First-principles data

Ta2NbAlB8 in P6/mmm | r2SCAN | interband ε2 (0.5 eV): 85 | interband ε2 (0.75 eV): 46 | interband ε2 (1 eV): 31 | interband ε2 (1.25 eV): 25 | interband ε2 (1.5 eV): 29 | interband ε2 (2 eV): 19
Hf2IrZn in P21/m | r2SCAN | interband ε2 (0.5 eV): 42 | interband ε2 (0.75 eV): 39 | interband ε2 (1 eV): 32 | interband ε2 (1.25 eV): 31 | interband ε2 (1.5 eV): 25 | interband ε2 (2 eV): 20
La2PdIn3 in Pmm2 | r2SCAN | interband ε2 (0.5 eV): 38 | interband ε2 (0.75 eV): 29 | interband ε2 (1 eV): 23 | interband ε2 (1.25 eV): 26 | interband ε2 (1.5 eV): 24 | interband ε2 (2 eV): 17
Cu2ZnSnTe3Se in Cm | r²SCAN+rVV10 | interband ε2 (0.5 eV): 3.8 | interband ε2 (0.75 eV): 4.8 | interband ε2 (1 eV): 7.5 | interband ε2 (1.25 eV): 8.3 | interband ε2 (1.5 eV): 6.5 | interband ε2 (2 eV): 4.0